The (10-12) surface of Ti4CuO2 (space group P63/mmc) was studied in r²SCAN, where its surface energy σ equals 1.62 J/m2.
A (11-26)-oriented surface of rhombohedral GeInTe2 (space group R-3m) was studied in r2SCAN+rVV10, where its surface energy σ equals 0.40 J/m2.
A (211)-oriented surface of cubic FeGeIrOs (space group F-43m) was studied in r²SCAN, where its surface energy σ equals 1.90 J/m2.
Within r²SCAN, a (211)-oriented surface of tetragonal B2FeSiTa4 (space group I4/mcm) is found to have a surface energy σ of 3.08 J/m2.
The (105) surface of AgInGeS4 (space group I-4) was studied in r²SCAN, where its surface energy σ equals 0.42 J/m2.
Within r²SCAN, a (101)-oriented surface of tetragonal SrZn11 (space group I4_1/amd) is found to have a surface energy σ of 1.13 J/m2.
A (116)-oriented surface of tetragonal Au7Pd (space group I4/mmm) was studied in r²SCAN, where its surface energy σ equals 1.03 J/m2.
A (001)-oriented surface of monoclinic F8KTlZr (space group C2/c) was studied in r²SCAN, where its surface energy σ equals 0.39 J/m2.